DFT results

SCAN gives Al5Ga3As4Sb4 in Pm (remark: doubtful: it includes the strain energy of another functional's geometry) an energy of mixing ΔE_mix (reference states: Ga2AsSb and Al2AsSb, both in space group R3m) of 15.28 meV atom⁻¹.
GGA-PBEsol gives AlGa7As4Sb4 in Pm an energy of mixing ΔE_mix (reference states: Ga2AsSb and Al2AsSb, both in space group R3m) of -3.759 meV atom⁻¹.